Simulation summary

Na1 Se3 Sn2 (No. 71), (010) surface plane; r²SCAN+rVV10; surface energy γ: 0.40 J/m^2
GdCd2Sn (I4/mmm); DFT-r2SCAN; net magnetization: 0.00 μB/atom
Hf1 S4 Sr2 (No. 55); DFT-r2SCAN; net magnetization: 0.00 μB/atom
Ac1 Cs3 F6 (No. 14); DFT-r2SCAN; compression modulus: 25 GPa
O8 Pb1 Ru3 (No. 71); DFT-r2SCAN; ρ: 7.73 g/cm^3; E_compound − E_competing phases: 78 meV per atom; cohesive energy: 4.80 eV per atom
Ni2HfGe (Cmcm), (131) surface, no spin; DFT-r2SCAN; surface energy γ: 1.93 J/m^2
Au2 Hg1 Pd8 (No. 12); DFT-r2SCAN; shear modulus G: 36 GPa; elastic modulus (E): 101 GPa
Ir1 Si1 Zr1 (No. 62), (101) surface plane; the study of adsorption in BEEF-vdW (on RPBE's structures); σ_BEEF-vdW(ΔE_ads(H)): 0.06 eV
CuScSnS3 (Cmc21); DFT-r2SCAN; ρ: 4.39 g/cm^3; E_compound − E_competing phases: 31 meV per atom; cohesive energy: 4.47 eV per atom
Mg31Ru32GeP32 (Cm); DFT-PBEsol; ρ: 6.04 g/cm^3; E_compound − E_competing phases: 11 meV per atom; total density of states (TDOS) at E_F: 0.42 per eV per atom
Co2 Ni4 U3 (No. 2); DFT-r2SCAN; volume per atom: 14.2 Å^3/atom
Ca2Nb2O7 (Fd-3m); a search for hops corrected in HSE06 (with a learned potential, which alone relaxed some or all structures); HSE06 diffusion barrier for interstitial copper along the most favourable path: 1.828 eV
Zr2Cu2Si3 (Cmcm), (112) surface; DFT-r2SCAN; surface energy γ: 1.34 J/m^2
TiTaSbO6 (P-1); DFT-r2SCAN; formation energy: -2.72 eV per atom
Os2 Si2 U1 (No. 139); DFT-PBEsol; ρ: 13.91 g/cm^3; E_compound − E_competing phases: 54 meV per atom; total density of states (TDOS) at E_F: 0.85 per eV per atom
Cd1 S1 Te2 Zn2 (No. 36); r²SCAN+rVV10; net magnetization: 0.00 μB/atom
Cu1 O4 Ru1 (No. 14); DFT-r2SCAN; shear modulus G: 71 GPa; elastic modulus (E): 191 GPa
Mg1 N5 Zr4 (No. 87), (001) surface plane; DFT-r2SCAN (remark: on (001), next to N and Zr); r²SCAN barrier height ΔE‡ for dissociating adsorbed H2: 0.64 eV; r2SCAN activation energy for H2 dissociation from the gas phase: 0.54 eV; adsorption energy ΔE_ads of H2 dissociated into neighboring fragments, calculated with r2SCAN: 0.35 eV; E_TS for H2 dissociation in r2SCAN: 0.54 eV
Pt1 Se7 Ta2 (No. 12); vdW-DF3-opt2; volume per atom: 22.0 Å^3/atom
Al1 B2 W2 (No. 65); DFT-r2SCAN; ρ: 12.48 g/cm^3; cohesive energy: 6.68 eV per atom; total density of states (TDOS) at E_F: 0.31 per eV per atom
Cu2CdSiSeS3 (Cm); DFT-r2SCAN; volume per atom: 19.9 Å^3/atom
antiperovskite Ni3InN, (111) surface plane, nonmagnetic calculation; DFT-r2SCAN; surface energy γ: 1.46 J/m^2
Sc15ZrMo8O48 (P1); DFT-r2SCAN; ρ: 4.52 g/cm^3; E_compound − E_competing phases: 55 meV per atom; cohesive energy: 6.50 eV per atom
Ba1 O1 Te1 Zn1 (No. 63); r²SCAN+rVV10; ρ: 6.21 g/cm^3; E_compound − E_competing phases: 72 meV per atom; cohesive energy: 4.13 eV per atom